{"compound": "Ba7Ca2", "space_group": "P-31m", "method": "r2SCAN", "Ba 5p electron count per atom (filled states)": 6.0, "occupied Ba 5p band centre relative to E_F [eV]": -14.64}
{"compound": "Na2Li2NiTeO6", "space_group": "C2", "method": "r2SCAN+U", "O 2p electron count per atom (filled states)": 5.2, "centre of gravity of the occupied O 2p states with respect to the top of the valence band [eV]": -2.44}
{"compound": "Hf2ZrNi4Ge4", "space_group": "Immm", "method": "r2SCAN", "Ge 4s electron count per atom (filled states)": 1.3, "occupied Ge 4s band centre relative to E_F [eV]": -9.82, "Ge 4p electron count per atom (filled states)": 3.1, "occupied Ge 4p band centre relative to E_F [eV]": -3.99}
{"compound": "AgPS", "space_group": "Pnma", "method": "r2SCAN", "Ag 4d electron count per atom (filled states)": 9.8, "centre of gravity of the occupied Ag 4d states with respect to the top of the valence band [eV]": -4.27, "P 3p electron count per atom (filled states)": 3.2, "S 3p electron count per atom (filled states)": 4.7, "centre of gravity of the occupied S 3p states with respect to the top of the valence band [eV]": -3.89}
{"compound": "RbMg4Tl5", "space_group": "P4/mmm", "method": "r2SCAN", "Rb 4p electron count per atom (filled states)": 6.0, "occupied Rb 4p band centre relative to E_F [eV]": -13.07, "Tl 6s electron count per atom (filled states)": 1.7, "occupied Tl 6s band centre relative to E_F [eV]": -6.35, "Tl 6p electron count per atom (filled states)": 2.5, "occupied Tl 6p band centre relative to E_F [eV]": -2.46}
{"compound": "BaCa5Mg6", "space_group": "Cmmm", "method": "r2SCAN", "Ba 5p electron count per atom (filled states)": 6.0, "occupied Ba 5p band centre relative to E_F [eV]": -13.90}
{"compound": "double perovskite Ca2MnReO6", "method": "r2SCAN+U", "Mn 3d electron count per atom (filled states)": 5.2, "occupied Mn 3d band centre relative to E_F [eV]": -3.45, "Re 5d electron count per atom (filled states)": 4.1, "occupied Re 5d band centre relative to E_F [eV]": -6.23, "O 2p electron count per atom (filled states)": 5.1, "occupied O 2p band centre relative to E_F [eV]": -4.69}
{"compound": "Sc8CoAl2", "space_group": "Immm", "method": "r2SCAN", "Sc 3d electron count per atom (filled states)": 1.9, "occupied Sc 3d band centre relative to E_F [eV]": -1.36, "Co 3d electron count per atom (filled states)": 7.9, "occupied Co 3d band centre relative to E_F [eV]": -2.15, "Al 3p electron count per atom (filled states)": 2.9, "occupied Al 3p band centre relative to E_F [eV]": -1.93}